hexagonal Mn<sub>2</sub>Ge(10-10) surface [P6<sub>3</sub>/mmc], 7.1 Å film; HSE06; calculated energy band gap: 0.00 eV
As4O2SeS3 [Cm]; LDA; calculated energy band gap: 1.03 eV
monoclinic Mn<sub>2</sub>Ta<sub>2</sub>O<sub>7</sub> [C2/m], P-on-Ta substitution, 1 in 6; MGGAC (remark: not the ground state); net magnetic moment of the simulation cell (spin only): 30 Bohr magnetons; maximum site-projected spin moment: 4.606 Bohr magnetons
orthorhombic Rh<sub>5</sub>Ge<sub>2</sub>Si [Pbam]; r2SCAN+D3(BJ); average volume per atom: 13.6 Å³/atom